Calculated properties

amorphous indium-gallium oxide (3:1 In:Ga), O atom (bonded to 2 In and 1 Ga; 2.87 Å from the defect) at an O vacancy holding one H (charge +1; as H on metal; the missing O was bonded to 4 In; nearest metals In at 2.2 Å, In at 2.4 Å, In at 2.6 Å, In at 2.7 Å and Ga at 2.9 Å) / r2SCAN meta-GGA (remark: such values missed their lab check; a learned potential made the glass) / ¹⁷O quadrupolar coupling constant C_Q 5.82 MHz / quadrupolar asymmetry 0.60
non-crystalline In–Ga–Zn oxide with [In]:[Ga]:[Zn] = 3:1:1, Zn atom (bonded to 4 O; 2.79 Å from the defect) at an O vacancy holding one H (charge -1; as H on metal; the missing O was bonded to 3 In and 1 Ga; nearest metals Ga at 1.6 Å, In at 1.8 Å, In at 2.3 Å, In at 2.7 Å and In at 3.4 Å) / r2SCAN meta-GGA (remark: such values missed their lab check; a learned potential made the glass; metals trap two of the electrons, and in HSE06 such forms are almost never as stable as charge +1) / nuclear quadrupole coupling constant C_Q of ⁶⁷Zn -29.7 MHz / quadrupolar asymmetry 0.38
one Mo adatom on 0.25 ML C/Ir(111) / transition-state theory on r2SCAN+rVV10 (remark: not checked against measurements; the search for paths was incomplete; a lower route may have been missed; the added element's arrangement is assumed; the prefactor is assumed, and may be tenfold off) / adatom hop rate per path along the easy diffusion direction at 25 °C 1e-15 s⁻¹ / adatom hop rate per path along the easy diffusion direction at 100 °C 4.9e-10 s⁻¹ / adatom hop rate per path along the easy diffusion direction at 250 °C 0.0016 s⁻¹ / adatom hop rate per path along the easy diffusion direction at 400 °C 6.9 s⁻¹
amorphous In-Ga-Zn oxide (In:Ga:Zn = 5:1:6), Zn atom (bonded to 4 O; 2.50 Å from the defect) at interstitial H (charge +1; as a hydroxyl; nearest metals Zn at 2.2 Å, In at 2.5 Å, Zn at 2.5 Å, In at 2.5 Å and In at 2.6 Å) / r2SCAN meta-GGA (remark: not checked against measurements; a learned potential made the glass; without the cell's charged background, about 0.2 eV higher per unit of positive charge; with the core hole its sign may differ) / initial-state Zn 1s core-level shift (CLS) from the mean Zn binding energy in the defect-free film 0.02 eV / initial-state chemical shift of the Zn 1s XPS binding energy from the same atom's defect-free value 0.08 eV
MoP in P-6m2, no. 187, freestanding 1.11 nm (0001) film, 7 atomic layers thick, Mo-terminated top and bottom, top side covered with 5.5 ordered Cl adatoms per nm², current in the [11-20] direction at 300 K / r2SCAN meta-GGA (remark: not checked against measurements; the adsorbed atoms are so close that they probably repel and overlap) / ballistic conductance per unit width 6.90 G₀/nm / ballistic conductance per unit cross-sectional area 0.481 ×10¹⁵ S/m² / ballistic conductance per unit area normalised by its bulk value 0.802 / CRTA conductivity divided by the bulk value at identical τ 0.329 / ballistic conductance normalized to the clean-film value in the same crystallographic direction 0.851
gas-phase oxidative addition Pt(CH3)2(cod) + H2S → PtH(CH3)2(cod)(SH), cod: 1,5-cyclooctadiene / ωB97M-V//ωB97X-D3(BJ) (remark: this method missed its lab check on activation energies; part of the path wasn't followed, so the barrier may be higher) / activation enthalpy at 298 K relative to the separated reactants on the singlet surface 91.4 kJ/mol
Al–N(CH3)2 bond scission in adsorbed Al(N(CH3)2)2(EtCp) giving Al(N(CH3)2)(EtCp)* + N(CH3)2* on RuAl(110) with mixed Al/Ru termination / harmonic transition-state theory on RPBE//rev-vdW-DF2 (remark: an adsorbate's ring lies on the surface, and has nearly left its metal) / log10(kf/s⁻¹) at 200 °C 1.2 / log10(kf/s⁻¹) at 300 °C 3.4 / log10(kf/s⁻¹) at 400 °C 5.0 / 300 °C reverse rate constant per site at unit coverages, log10(k/s⁻¹) 6.2
RuH2(PF3)4 adsorbed on Ru(0001) precovered with 5.7 NH per nm², 1.59 nm² cell / rev-vdW-DF2 (remark: this method missed its lab check on clean surfaces; an adsorbed state may be short-lived; only a state on top of the layer, and a chemisorbed one may have been missed; it may split as it lands) / adsorbate binding energy (negative = attractive) -0.66 eV